r2SCAN meta-GGA run on amorphous In-Ga-Zn oxide (In:Ga:Zn = 1:1:2), O atom (bonded to 2 In and 2 Zn; 3.11 Å from the defect) at an O vacancy holding one H (charge -1; as H on metal; the missing O was bonded to 2 In and 2 Zn; nearest metals Zn at 1.9 Å, In at 2.1 Å, Zn at 2.7 Å, In at 3.0 Å and Ga at 3.2 Å) (remark: such values missed their lab check; a learned potential made the glass; metals trap two of the electrons, and in HSE06 such forms are almost never as stable as charge +1) finished: quadrupole coupling C_Q of ¹⁷O = 1.54 MHz, field-gradient asymmetry η = 0.23
a mean-field microkinetic model on rev-vdW-DF2 (worse than guessing on published processes) run on thermal ALD of CuAl2 on Al/Cu-terminated θ-CuAl2(101) from Cu(acac)2, then Al(CH3CH(CH2)CH3)3, doses: 10 Pa for 2 s then 100 Pa for 10 s, with 5 s purges, acac: acetylacetonate (remark: this model missed its lab check; growth from the precursor alone may be false; the precursor already loosens a ligand as it lands; the model has no sink for the precursor's carbon, so any that stays limits growth; saturation is unsure, as dense layers rebuild the surface; no growth of CuAl2, with solid C favoured; that may be false, as this functional puts deposition too far uphill; the co-reactant alone keeps depositing its own metal) finished: net Al growth per cycle (200 °C) = 0.00 atoms/nm², net Cu growth per cycle (200 °C) = 0.00 atoms/nm², net Al growth per cycle (300 °C) = 0.00 atoms/nm², net Cu growth per cycle (300 °C) = 0.00 atoms/nm², net Al growth per cycle (400 °C) = 0.00 atoms/nm², net Cu growth per cycle (400 °C) = 0.00 atoms/nm²
HSE06 ΔSCF on HSE06+D3(BJ) geometries run on 1L MoS2 covered by amorphous HfO2, O atom (bonded to 4 Hf at 2.09 to 2.39 Å; 4.6 Å from the defect's centre; 5.1 Å into the amorphous HfO2 from the other interface) at an O vacancy (charge +2; 4.2 Å into the amorphous HfO2 from the interface) in a stack (remark: atoms' shifts narrowly missed their lab check; one small model of the interface) finished: core-level O 1s binding-energy shift (relative to the same atom without the defect) = 0.53 eV
LAK on r²SCAN geometries run on a-InGaZnO (In:Ga:Zn = 1:2:1), H atom (of a hydroxyl; nearest O at 0.975 and 2.15 Å; its O has Ga at 1.89 Å (which has 4 O), In at 2.23 Å (6 O)) at interstitial H (charge +1; as a hydroxyl; nearest metals Ga at 2.5 Å, In at 2.7 Å, In at 3.0 Å, Zn at 3.0 Å and Ga at 3.1 Å) (remark: such values missed their lab check, which had only other elements; a learned potential made the glass) finished: quadrupole coupling C_Q of ²H = 0.267 MHz, field-gradient asymmetry η = 0.09
r²SCAN+rVV10 run on P21/c Hf0.5Zr0.5O2, clamped to the polar phase's (101) plane at -2% biaxial strain, in its own lowest orientation, one quasi-random Hf16Zr16O64 cell (remark: the monoclinic phase is strongly distorted) finished: mean Bader charge of O = -1.35 e
r2SCAN meta-GGA run on SiC (P63mc, hexagonal), O_i at the 30° Si-core Shockley partial in the basal plane, 4H polytype, Burgers vector 1/3⟨1-100⟩, line along ⟨11-20⟩, glide plane (0001), core structure: glide set, with its core atoms paired along the line, one defect per 12.3 Å of line (remark: this method missed its lab check in Si) finished: binding energy to the dislocation (positive if they attract, charge 0) = 2.71 eV
harmonic transition-state theory on r²SCAN+rVV10//rev-vdW-DF2 run on elementary step Rh(CH2CHCH2)2* + O* → Rh(CH2CHCH2)* + CH2CH(CH2)O* on Rh(100) (remark: the same calculation in rev-vdW-DF2 missed its lab check on barriers; only an estimate, as no saddle converged) finished: log10 of the forward rate constant in s⁻¹ (200 °C, per site at unit coverages) = -3.0, log10 of the forward rate constant in s⁻¹ (300 °C, per site at unit coverages) = -0.3, log10 of the forward rate constant in s⁻¹ (400 °C, per site at unit coverages) = 1.5, log10 of the backward rate constant in s⁻¹ (300 °C, per site at unit coverages) = 7.5
r²SCAN-D4//rev-vdW-DF2 run on solid Ni(C9H21Si2)2 (C9H21Si2 has SMILES C[Si](C)(C)C=C[CH-][Si](C)(C)C), molecular crystal, space group P-1 (remark: the same calculation in rev-vdW-DF2 missed its lab check on differences between like compounds; melting and decomposition are ignored; this method overstates metal-organics' vapor pressures, on average over tenfold) finished: log10 of the vapor pressure in Pa (25 °C) = -1.3, log10 of the vapor pressure in Pa (100 °C) = 2.4, log10 of the vapor pressure in Pa (150 °C) = 4.2, log10 of the vapor pressure in Pa (200 °C) = 5.5, sublimation temperature at a vapor pressure of 1 Torr = 366 K
PBE0-D3(BJ)//ωB97X-D3(BJ) run on reactant complex of the gas-phase ligand exchange TaH3Cp2 + AlCl3 → TaH3CpCl + AlCpCl2, singlet (remark: not checked against measurements) finished: enthalpy at 298 K relative to the separated reactants = -135.9 kJ/mol
HSE06 hybrid DFT run on V_N near the Si3N4/GaN(1-100) interface, 2.5 Å into the amorphous Si3N4 from interface 2, at a site bonded to 3 Si (remark: one site in one model; one charge is only metastable; this method missed its lab check) finished: transition level above valence band of GaN (0/-1) = 3.77 eV, transition level below conduction band of GaN (0/-1) = -0.55 eV, transition level above valence band of amorphous Si3N4 (0/-1) = 2.80 eV, transition level below conduction band of amorphous Si3N4 (0/-1) = 1.65 eV
HSE06 on r²SCAN geometries run on amorphous In2O3, O atom (bonded to 4 In; 3.55 Å from the defect) at an O vacancy (charge 0; the missing O was bonded to 4 In; nearest metals In at 2.0 Å, In at 2.1 Å, In at 2.3 Å, In at 2.8 Å and In at 3.4 Å) (remark: such values missed their lab check; a learned potential made the glass; the structure isn't a minimum in HSE06; it may ionize in a larger cell) finished: quadrupole coupling C_Q of ¹⁷O = 1.01 MHz
r2SCAN meta-GGA run on ZnSe (F-43m, cubic), in shear on (111) along [1-10], other stresses relaxed finished: distance between the Zn-Se neighbours that the load stretches most (at 38.5% shear strain) = 2.567 Å, distance between the Zn-Se neighbours that the load stretches most (at 42% shear strain) = 2.591 Å, distance between the Zn-Se neighbours that the load stretches most (at 45.5% shear strain) = 2.615 Å
HSE06 hybrid DFT run on Ge, arsenic–vacancy pair (E center) (AsGe–VGe), in its lowest form at each charge (remark: the spin is unsure) finished: transition level above the valence band top at a hydrostatic volume change of -1.5% (-1/-2) = 0.439 eV, transition level above the valence band top at a hydrostatic volume change of +1.5% (-1/-2) = 0.447 eV, transition level above the valence band top at -2% biaxial strain in the (001) plane in the most favourable orientation (-1/-2) = 0.276 eV, transition level above the valence band top at +2% biaxial strain in the (001) plane in the most favourable orientation (-1/-2) = 0.229 eV, transition level above the valence band top at -1% strain under uniaxial stress along [110] in the most favourable orientation (-1/-2) = 0.332 eV, transition level above the valence band top at +1% strain under uniaxial stress along [110] in the most favourable orientation (-1/-2) = 0.402 eV
harmonic transition-state theory on optB88-vdW//rev-vdW-DF2 run on cyclo[CH(SiCl3)CHCHCHCH]* → cyclo[CH(SiCl2)CHCHCHCH]* + Cl* step on tetragonal MoSi2(110) (Mo/Si termination) (remark: the same calculation in rev-vdW-DF2 missed its lab check on barriers; the barrier may be far too high, as the path may not begin at the reactant's lowest pose; DFT didn't follow the whole path; the saddle is mainly another motion than the bond's breaking) finished: log10 of the forward rate constant in s⁻¹ (200 °C) = 6.9, log10 of the forward rate constant in s⁻¹ (300 °C) = 7.8, log10 of the forward rate constant in s⁻¹ (400 °C) = 8.4, log10 of the backward rate constant in s⁻¹ (300 °C, per site at unit coverages) = -5.3, log10 of the reaction probability per collision from the gas (300 °C) = 0.0
r²SCAN on r²SCAN+rVV10 geometries run on bare Pt(111), F atom (bonded to C; one of 6 alike) of intact adsorbed hexafluoroacetylacetone (enol), coverage 0.94 per nm² finished: Bader charge of F (ground state) = -0.67 e, Bader charge of F (with the core hole, counting its charge) = 0.05 e, adsorbate's gain of Bader electrons with the core hole (which overstates the charge transfer) = 0.49, range of the initial-state F 1s shifts over the like atoms (highest less lowest) = 0.52 eV
harmonic transition-state theory on optB88-vdW//rev-vdW-DF2 run on CH3CH(CH3)OH* → CH3CH(CH3)O* + H* on Ru(0001) precovered with 5.9 Cl/nm², 1.02 nm² cell (remark: the same calculation in rev-vdW-DF2 missed its lab check on clean surfaces' barriers; may be too fast, as any rise to the separated fragments isn't counted) finished: log10 of the forward rate constant in s⁻¹ (200 °C) = 3.5, log10 of the forward rate constant in s⁻¹ (300 °C) = 5.1, log10 of the forward rate constant in s⁻¹ (400 °C) = 6.3